DFT results

AlTi4Si2N8 [R3m] was studied in DFT (r2SCAN), where its contrast of the reflectance between polarisations at 555 nm equals 1 points.

MnGa2Al2 [Pn-3m] was studied in DFT (r2SCAN), where its formation energy equals -0.09 eV/atom.

BaZn₄Se₅ [No. 115] was studied in r²SCAN+rVV10, where its magnetic moment equals 0.00 μB/atom.

ZnAs [Pbca] (temperature: 900, bands: hse06, carriers: holes, doping: 19) was studied in strained cells' stresses (r²SCAN), where its longitudinal modulus, as AMSET was given it equals 132 GPa.

Within DFT (r2SCAN), the YMgB₄(201) surface [No. 65] is found to have a surface energy of 2.06 J/m2.

Zn2AuInSn2Te8 [P222] was studied in r²SCAN+rVV10, where its shear modulus equals 17 GPa and its Young's modulus equals 45 GPa.

ScWB₄ [No. 65] (temperature: 600, bands: hse06, doping: 20) was studied in Boltzmann transport in two models of scattering (r²SCAN's bands fitted to HSE06's, with spin-orbit coupling), where its two-signed Seebeck coefficient at 600 K equals -38 μV/K.

Within DFT (r2SCAN), Na₂BiSbSe₄ [No. 8] is found to have a volume of 26.7 Å³/atom.